Calculated properties

With PET-OMat-S (machine-learned potential), we obtain for LaPtGeSi [Cmcm] a lowest zone-centre optic mode frequency (negative when imaginary) of 53.03 cm⁻¹.
Calculations on LiYbMn2P2 [P-3m1, trigonal] with PET-OMat-S (machine-learned potential) (remark: not the ground state) yield a lowest zone-centre optic mode frequency (negative when imaginary) of 137.3 cm⁻¹.
With DFT (PBEsol), we obtain for Mg4Pd3In [P4/mmm, tetragonal] a lowest zone-centre optic mode frequency (negative when imaginary) of 66.82 cm⁻¹.
Calculations on C4H3N3 [Pc, monoclinic] (under 1.5 GPa) with HSE06+D3(BJ) yield a lowest zone-centre optic mode frequency (negative when imaginary) of 74.00 cm⁻¹.
Calculations on Sc5Bi4S [I4/mmm] with DFT (PBEsol) yield a lowest zone-centre optic mode frequency (negative when imaginary) of 32.77 cm⁻¹.
Calculations on LiNbCl6 [R-3, rhombohedral] with DFT (PBEsol) yield a lowest zone-centre optic mode frequency (negative when imaginary) of 71.49 cm⁻¹.
With PET-OMat-S (machine-learned potential), we obtain for ZrTa2SiC4 [R3m] a lowest zone-centre optic mode frequency (negative when imaginary) of -38.65 cm⁻¹.
With SevenNet-l3i5 (machine-learned potential), we obtain for Co3Fe [Pmmn] a lowest zone-centre optic mode frequency (negative when imaginary) of 91.72 cm⁻¹.
Calculations on ZrIrCuIn [F-43m, cubic] with DFT (PBEsol) yield a lowest zone-centre optic mode frequency (negative when imaginary) of 91.57 cm⁻¹.
With PET-OMat-S (machine-learned potential), we obtain for U3Si [I4/mmm, tetragonal] (initial space group Fmmm, No. 69) a lowest zone-centre optic mode frequency (negative when imaginary) of 44.67 cm⁻¹.
With PET-OMAD-S (machine-learned potential), we obtain for Pb3Hg2S2Te3 [Cm] a lowest zone-centre optic mode frequency (negative when imaginary) of -39.63 cm⁻¹.
Calculations on InYPd5AsP [P4mm, tetragonal] with MACE-MPA-0 (machine-learned potential) yield a lowest zone-centre optic mode frequency (negative when imaginary) of 56.36 cm⁻¹.
With DFT (PBEsol), we obtain for MgInAsSe [R3m, rhombohedral] a lowest zone-centre optic mode frequency (negative when imaginary) of 45.29 cm⁻¹.
Calculations on Hf3Pt [Cmcm, orthorhombic] with DFT (PBEsol) yield a lowest zone-centre optic mode frequency (negative when imaginary) of 49.21 cm⁻¹.
With PET-OMAD-S (machine-learned potential), we obtain for Y4PbPTe2 [Imma, orthorhombic] a lowest zone-centre optic mode frequency (negative when imaginary) of 47.04 cm⁻¹.
Calculations on TlCdCrCl6 [P312, trigonal] with SevenNet-0 (machine-learned potential) yield a lowest zone-centre optic mode frequency (negative when imaginary) of 34.70 cm⁻¹.
With PET-OMAD-S (machine-learned potential), we obtain for Zn3AsCl3 [Pm, monoclinic] a lowest zone-centre optic mode frequency (negative when imaginary) of 45.64 cm⁻¹.
Calculations on TaCo4 [I4/m, tetragonal] with MACE-MPA-0 (machine-learned potential) (remark: doubtful: it relaxed to a cell whose proportions differ from the given one's by over 8%) yield a lowest zone-centre optic mode frequency (negative when imaginary) of 135.0 cm⁻¹.
Calculations on K3Tl2AuO2Te [P-4m2, tetragonal] with r2SCAN+D3(BJ)-ATM yield a lowest zone-centre optic mode frequency (negative when imaginary) of -126.6 cm⁻¹.
Calculations on CS2 [P42/mnm] (at 4 GPa) with HSE06+D3 yield a lowest zone-centre optic mode frequency (negative when imaginary) of 79.89 cm⁻¹.
With PET-OMat-S (machine-learned potential), we obtain for Ni3AgInBi [P-6m2, hexagonal] a lowest zone-centre optic mode frequency (negative when imaginary) of -58.50 cm⁻¹.
With SevenNet-0 (machine-learned potential), we obtain for Na3CrO4 [I-42m, tetragonal] a lowest zone-centre optic mode frequency (negative when imaginary) of 118.1 cm⁻¹.
With hybrid DFT (HSE06), we obtain for HfZrRuCo [F-43m, cubic] a lowest zone-centre optic mode frequency (negative when imaginary) of 160.7 cm⁻¹.
Calculations on SnVS2Se2 [P-3m1, trigonal] with DFT-LDA yield a lowest zone-centre optic mode frequency (negative when imaginary) of 33.41 cm⁻¹.
Calculations on Ti5Al3 [Cmmm, orthorhombic] with EAM (force field) yield a lowest zone-centre optic mode frequency (negative when imaginary) of 92.04 cm⁻¹.
Calculations on Cu7Pb [Fm-3m, cubic] with SevenNet-0 (machine-learned potential) yield a lowest zone-centre optic mode frequency (negative when imaginary) of 34.34 cm⁻¹.
With DFT (PBEsol), we obtain for W4Cr3 [R-3m, rhombohedral] a lowest zone-centre optic mode frequency (negative when imaginary) of 130.4 cm⁻¹.
With MACE-MPA-0 (machine-learned potential), we obtain for V5Mn4Cu [P4/mmm, tetragonal] a lowest zone-centre optic mode frequency (negative when imaginary) of 66.33 cm⁻¹.
Calculations on TaRu2CrN4 [R3m, rhombohedral] with PET-OMat-S (machine-learned potential) yield a lowest zone-centre optic mode frequency (negative when imaginary) of -47.57 cm⁻¹.
With MACE-MPA-0 (machine-learned potential), we obtain for Hf2MoCd [P4/mmm, tetragonal] a lowest zone-centre optic mode frequency (negative when imaginary) of 67.96 cm⁻¹.
With DFT (PBEsol), we obtain for Mn2Ti3GaS8 [R-3m] (remark: not the ground state) a lowest zone-centre optic mode frequency (negative when imaginary) of 73.17 cm⁻¹.
Calculations on Ni3AgCu2 [P3m1, trigonal] with MACE-MPA-0 (machine-learned potential) yield a lowest zone-centre optic mode frequency (negative when imaginary) of 56.82 cm⁻¹.